Computed values

- one O atom on free-standing graphene with a four-atom hole (one C and its three neighbours): HSE06-D3(BJ) on r2SCAN+rVV10 geometries (remark: barely checked against measurements; a lower site may be missing) adsorption energy at the most favorable site (isolated-atom reference, positive if exothermic) 7.45 eV, energy relative to ½ O2, at its deepest site -4.77 eV, change in adsorption energy from the pristine sheet to the deepest site, negative if more strongly bound -5.85 eV
- amorphous In-Zn-O with In:Zn = 1:5, O atom (bonded to 1 In and 4 Zn; 2.87 Å from the defect) at interstitial H (charge +1; as a hydroxyl; nearest metals Zn at 2.2 Å, Zn at 2.3 Å, Zn at 2.5 Å, Zn at 2.8 Å and Zn at 2.9 Å): LAK on r2SCAN geometries (remark: such values missed their lab check; a learned potential made the glass) C_Q (e²qQ/h) of ¹⁷O -2.45 MHz